First-principles data

When delafossite PtCoO2 is calculated with LAK (remark: doubtful), the N(E) within ~0.2 eV of EF is 0.112 states/eV per atom.
When trigonal VSnS3Se (P3m1) (+3.6% [11-20]/[1-100] shear strain) is calculated with r2SCAN meta-GGA, the N(E) within ~0.2 eV of EF is 0.208 states/eV per atom, the spin polarization P close to the Fermi level is 82.46 % and the highest spin magnetic moment among all atomic sites is 1.360 Bohr magnetons.
We ran WC on trigonal Al2NP (P-3m1) and found that its N(E) within ~0.2 eV of EF is 0.290 states/eV per atom and its average band velocity magnitude at EF is 10.08 10⁵ m/s.
We ran PBEsol+SOC on tetragonal TaWRu3Co3 (P4mm) and found that its N(E) within ~0.2 eV of EF is 0.896 states/eV per atom.
We ran PBE+D3(BJ) on hexagonal AsVSe4 (P-6m2) (constrained to the SbVSe4 lattice) and found that its N(E) within ~0.2 eV of EF is 0.379 states/eV per atom, its spin polarization P close to the Fermi level is -16.00 % and its highest spin magnetic moment among all atomic sites is 1.019 Bohr magnetons.
When Ag3Sb (Pmm2) (+1% biaxial strain in the (001) plane) is calculated with DFT (PBEsol), the N(E) within ~0.2 eV of EF is 0.282 states/eV per atom, the average band velocity magnitude at EF is 9.595 10⁵ m/s, the E_strain is 1.113 meV per atom and the mean biaxial stress (tension positive) is 0.960 GPa.
We ran DFT (PBEsol) on RuAg (Cmmm) and found that its N(E) within ~0.2 eV of EF is 1.288 states/eV per atom, its average band velocity magnitude at EF is 3.756 10⁵ m/s, its spin polarization P close to the Fermi level is 3.78 % and its highest spin magnetic moment among all atomic sites is 0.494 Bohr magnetons.
When InAlB2Sb4 (Cm) (-1% biaxial strain in the (001) plane) is calculated with DFT (PBE), the N(E) within ~0.2 eV of EF is 0.121 states/eV per atom.
When WMoSi4 (C2/m) (+2.25% biaxial strain in the (001) plane, other dimensions held) is calculated with DFT-LDA, the N(E) within ~0.2 eV of EF is 0.118 states/eV per atom.
When tetragonal Fe2CoPd (P4/mmm) ([100] axis strained uniaxially by -0.8%) is calculated with DFT (PBE), the N(E) within ~0.2 eV of EF is 0.735 states/eV per atom, the average band velocity magnitude at EF is 3.345 10⁵ m/s, the spin polarization P close to the Fermi level is -60.57 %, the highest spin magnetic moment among all atomic sites is 2.866 Bohr magnetons, the E_strain is 0.573 meV per atom and the uniaxial stress σ (positive in tension) is -1.521 GPa.
We ran DFT (PBE) on monoclinic ordered TiSi0.5Ge0.5 (C2/m) (+2% (001) biaxial strain) and found that its N(E) within ~0.2 eV of EF is 0.608 states/eV per atom, its E_strain is 7.579 meV per atom and its mean biaxial stress (tension positive) is 3.823 GPa.
We ran revPBE on rock salt silver fluoride (remark: doubtful) and found that its N(E) within ~0.2 eV of EF is 0.164 states/eV per atom.